Computed values

HSE run on ZnTe in F-43m, interstitial Zn finished: zero-phonon transition energy for electron capture by the q = +2 defect = 1.18 eV, Franck-Condon shift dFC for capture of an electron by a center of charge +2 = 0.33 eV, vertical emission energy for radiative electron capture by the +2 state = 0.85 eV, free-to-bound emission linewidth at 300 K (electron capture in charge state +2) = 0.31 eV